Simulation summary

tetragonal FeIrTi6 (I4/mmm); r²SCAN; number of electrons in occupied 3d states per Ti atom 2.9; centroid of the occupied Ti 3d PDOS (EF = 0) -1.41 eV; number of electrons in occupied 3d states per Fe atom 6.9; centroid of the occupied Fe 3d PDOS (EF = 0) -1.76 eV; number of electrons in occupied 5d states per Ir atom 8.0; centroid of the occupied Ir 5d PDOS (EF = 0) -3.81 eV
monoclinic Cu2Ni3Zn2 (C2/m); r²SCAN; formation energy per atom -0.09 eV/atom
monoclinic YPO4·2H2O (C2/c); HSE06; calculated bandgap 7.81 eV
rhombohedral RhZnZr6 (R-3); r²SCAN; compression modulus 104 GPa
tetragonal F8Na2Pu (I4/mmm); r²SCAN; cell volume per atom 14.3 A^3/atom
tetragonal BiCa2Pt4Sn3 (P-4m2); r²SCAN; partial DOS of Ca 3d states at EF per eV and Ca atom 0.32; partial DOS of Pt 5d states at EF per eV and Pt atom 0.29; partial DOS of Sn 5s states at EF per eV and Sn atom 0.074; partial DOS of Sn 5p states at EF per eV and Sn atom 0.50; partial DOS of Bi 6s states at EF per eV and Bi atom 0.079; partial DOS of Bi 6p states at EF per eV and Bi atom 0.28
Y2CoAu (Amm2); r²SCAN; formation energy per atom -0.45 eV/atom
rhombohedral InPdPtSr (R3m); r²SCAN; electric field gradient Vzz at Sr -7.70 ×10²¹ V/m²; ηQ(Sr) 0.00; magnitude of the Sr quadrupole coupling constant 56.8 MHz; Sr NQR frequency ν_NQR (highest line) 9.46 MHz; electric field gradient Vzz at Pd 8.15 ×10²¹ V/m²; ηQ(Pd) 0.00
Sr2LaIn (P4mm); r²SCAN; ρ × λ (worst axis) 69.8 ×10⁻¹⁶ Ω m²; spin polarization P of the electric current -23 %
Ni8GaB2 (C2/m); r²SCAN; intensity reflection coefficient at 450 nm 52 %; intensity reflection coefficient at 550 nm 58 %; intensity reflection coefficient at 633 nm 62 %; intensity reflection coefficient at 650 nm 63 %
tetragonal C2Cr2La (I4/mmm); r2SCAN+SOC; magnetic anisotropy energy density 0.78 MJ/m³; anisotropy energy E_ani 0.16 meV per magnetic atom
tetragonal MgRuSn4 (I4/mcm); r²SCAN; minimum Mg–Ru interatomic distance 2.83 Å; minimum Ru–Sn interatomic distance 2.85 Å
Sr2InGa2 (P4/mbm); r²SCAN; distance between nearest gallium atoms 2.55 Å; minimum In–Ga interatomic distance 2.99 Å; minimum Sr–Ga interatomic distance 3.27 Å
Cu3AsTe4 (I-42m); r2SCAN+rVV10; shear modulus G 22.1 GPa; modulus of elasticity 59.1 GPa; Poisson's ratio 0.34; crystal density 6.18 g/cm³; bulk modulus 60.0 GPa; AU 0.58
V3Ru5 (Cmmm); r²SCAN; D(EF) 0.64 per eV per atom
Rb2MnCl2F2 (I4/mmm); r2SCAN+U; compression modulus 30 GPa
Mg3AuIn (Pm-3m); r²SCAN; intensity reflection coefficient at 450 nm 72 %; intensity reflection coefficient at 550 nm 75 %; intensity reflection coefficient at 633 nm 81 %; intensity reflection coefficient at 650 nm 82 %
Cs3YSb2 (Ibam); r2SCAN+SOC; valence-band spin splitting 0.00 meV; coefficient α of the SOC-induced valence-band spin splitting 0.00 eV Å; conduction-electron spin splitting 0.00 meV; SOC-induced spin-splitting parameter α (conduction band) 0.00 eV Å
orthorhombic CuIrTi (Cmcm); r²SCAN; unscreened plasma frequency 3.65 eV; Fermi velocity vF (rms) 3.11 ×10⁵ m/s; ρ0λ product 13.5 ×10⁻¹⁶ Ω m²; plasma frequency along the direction where it is lowest 3.05 eV; maximum plasma energy ħω_p 4.11 eV; resistivity–mean free path product along the best axis 12.2 ×10⁻¹⁶ Ω m²
orthorhombic Ga3Pt2Zn (Pmc2_1); r²SCAN; elastic tensor component C11 223 GPa; elastic tensor component C12 119 GPa; elastic tensor component C13 142 GPa; elastic tensor component C22 228 GPa; elastic tensor component C23 90.6 GPa; elastic tensor component C33 149 GPa
LaTiO2N (I212121); r²SCAN; average Bader volume per La atom 17.6 Å³; average Bader volume per Ti atom 7.0 Å³; average Bader volume per O atom 12.1 Å³; average Bader volume per N atom 12.8 Å³
hexagonal MnSn3Ti5 (P6_3/mcm); r²SCAN; formation energy per atom -0.33 eV/atom
tetragonal BaGa8Pd4 (I4/mmm); r²SCAN; magnitude of the Pd quadrupole coupling constant 52.1 MHz; Pd NQR frequency ν_NQR (highest line) 15.0 MHz
rhombohedral Cl6SrTe (R-3); r2SCAN+rVV10 shifted to the HSE06 gap; no(589 nm) 2.18; index of refraction along c at a wavelength of 589 nm 2.16
trigonal AgRh2Sr6 (P-31m); r²SCAN; lightness (L*) 77; CIE a* -1; colour coordinate b* 3; C* (CIELAB color) 3
monoclinic AcSbTe4Tl2 (P2/m); r2SCAN+rVV10; conduction-band effective mass along b 0.098 m_e; conduction-band effective mass at 4° from [101] 0.16 m_e; conduction-band effective mass at 7° from [10−1] 0.88 m_e
YSc3Ni4 (R-3m); r²SCAN; average Bader charge of Y 1.52 e; average Bader charge of Sc 1.46 e; average Bader charge of Ni -1.48 e
Mg2Ti2Ir3 (R-3m); r²SCAN; partial DOS of Ti 3d states at EF per eV and Ti atom 0.85; partial DOS of Ir 5d states at EF per eV and Ir atom 0.28
tetragonal LaOS (I4/mmm); r²SCAN; linear pressure coefficient of Eg 23.9 meV/GPa; calculated slope of Eg versus the natural logarithm of volume -1.78 eV; calculated logarithmic volume derivative of the minimum direct bandgap -1.78 eV; bulk modulus 74.5 GPa
Ta14NbSn (Cmmm); r²SCAN; unscreened Drude ħω_p 4.56 eV; minimum unscreened ħω_p over polarizations 3.63 eV; first (lowest) plasmon energy 21.15 eV; plasmonic FOM (−Re ε/Im ε) at 633 nm 0.31; absorptance averaged over the solar spectrum in the opaque limit 36 %; visible light transmittance of a 10 nm film 30 %
trigonal Cd2F9MgRb3 (P-3m1); r2SCAN shifted to the HSE06 gap; photon energy hν at the 1 per micron onset of direct absorption 7.16 eV; calculated absorption edge offset above Eg 0.76 eV; photon energy hν at the 10 per micron onset of direct absorption 7.73 eV; linear absorption coefficient (direct transitions, 589 nm) 0.00 per μm; limiting efficiency of a 0.5-micrometre-thick solar cell based on the direct absorption spectrum 0.0 %
cubic Al5S8 (F-43m); r²SCAN; formation energy per atom -1.12 eV/atom